Sr3MgAg8 in Cm, neutral Ag vacancy (site 2 of 4), 36-atom cell, from the pure elements; PET-OMAD-S (machine-learned potential); formation energy 0.94 eV
Na$_3$NbSe$_4$ in I$\bar{4}$3m, No. 217, neutral selenium vacancy (VSe), 32-site supercell, all Δμ = 0 relative to the elemental phases; r²SCAN (remark: doubtful: the run may have ended in a false, metastable or unconverged electronic or spin state); formation energy 3.65 eV
CuInW$_2$O$_8$ in P2, No. 3, neutral oxygen vacancy (VO) (site 2 of 4), 24-site supercell, all Δμ = 0 relative to the elemental phases; WC (remark: doubtful: it includes the strain energy of another functional's geometry); formation energy 5.14 eV
Ba$_2$CdTeO$_6$ in R$\bar{3}$, No. 148, neutral oxygen vacancy (VO), 30-site supercell, all Δμ = 0 relative to the elemental phases; HSE06; formation energy 3.08 eV